DFT results

La2RhZn7 (P-4m2) by r2SCAN → enthalpy of formation -0.4 eV atom⁻¹
NbRhPdAu (#119) by r2SCAN → enthalpy of formation -0.4 eV atom⁻¹
Pb<sub>2</sub>RhF<sub>8</sub> (#2) by r2SCAN → enthalpy of formation -2.2 eV atom⁻¹
SrIrSn<sub>2</sub>Ge (#107) by r2SCAN → enthalpy of formation -0.5 eV atom⁻¹
scandium(III) sulfide (#166) by r2SCAN+rVV10 → enthalpy of formation -2.1 eV atom⁻¹ [lab value: Sc2S3 (Fddd): formation enthalpy = -1171.5 kJ/mol (298 K)]
Ba2SrCa (F-43m) by r2SCAN → enthalpy of formation 0.0 eV atom⁻¹
RuIr<sub>6</sub>Zn (#123) by r2SCAN → enthalpy of formation -0.1 eV atom⁻¹
Gd<sub>2</sub>Mn<sub>3</sub>Cu<sub>9</sub>P<sub>7</sub> (#174) by r2SCAN → enthalpy of formation -0.6 eV atom⁻¹
FeNi<sub>3</sub>Pd<sub>6</sub> (#11) by r2SCAN → enthalpy of formation 0.0 eV atom⁻¹
Ce<sub>6</sub>PaO<sub>12</sub> (#148) by r2SCAN+U → enthalpy of formation -3.9 eV atom⁻¹
Ba<sub>4</sub>MgU<sub>3</sub>O<sub>12</sub> (#12) by r2SCAN+U → enthalpy of formation -3.4 eV atom⁻¹
RbMg<sub>2</sub>In<sub>2</sub>Cl<sub>7</sub> (#12) by r2SCAN+rVV10 → enthalpy of formation -1.8 eV atom⁻¹